TiSe5 [Cmcm, No. 63]
functional: SCAN+rVV10
mean atomic volume: 24 Å³ per atom

KNaPo [P4/nmm, No. 129]
functional: PBEsol
lowest zone-center optical phonon frequency (negative if imaginary): 46.51 cm-1
absorption edge at α = 10 μm⁻¹: 2.509 eV
spectral reflectance at 589 nm: 21.88 %
real refractive index (589 nm): 2.715
k at 589 nm: 0.316
real refractive index (193 nm): 0.850

Pb2ZrO2Se2 [I4/mmm, No. 139]
functional: mBEEF
mean atomic volume: 21 Å³ per atom

MnRuPt6 [Fm-3m, No. 225]
functional: SevenNet-l3i5 (machine-learned potential)
Voigt–Reuss–Hill shear modulus: 75.17 GPa
isotropic Young's modulus in the Voigt–Reuss–Hill (VRH) scheme: 204.7 GPa
maximum zone-centre phonon frequency ω_max of the modelled cell: 212.6 cm-1
ν_H: 0.361
longitudinal sound velocity v_l (polycrystalline): 4.369 km s⁻¹
transverse sound velocity v_t of the polycrystalline aggregate: 2.035 km s⁻¹

In2Ga4Te5Se [Cm, No. 8]
functional: rev-vdW-DF2
harmonic average of the effective mass of holes over crystal directions: 0.215 m0

LiFeBr2I2 [C2, No. 5], +1.5% biaxial strain in the (001) plane
functional: r2SCAN
net spin moment: 0.0 Bohr magnetons per atom

CaLa3Pt2Si2 [P1]
functional: BEEF-vdW
remark: doubtful: it includes the strain energy of another functional's geometry
heat of formation: -0.9 eV/atom

InGa2Al3As6 [P3m1, No. 156]
functional: HSE06
remark: doubtful: the cell may not be fully relaxed
minimum distance from As to its nearest neighbors: 2.446 Å